First-principles data

rVV10 predicts that H2Se3TeY2 (Pm) has a m_e* of 0.71 m_0. DFT (PBEsol) predicts that Cl6LaLi2Na (R3) has a computed band gap of 4.48 eV. WC predicts that Cu2MnTe4Zr (Fmm2) (remark: doubtful: it includes the strain energy of another functional's geometry) has an enthalpy of formation of -0.10 eV atom⁻¹. SCAN+rVV10 gives GaH6Y (R-3m) (under biaxial strain of +2% in the (0001) plane) an average volume per atom of 8.7 A^3/atom.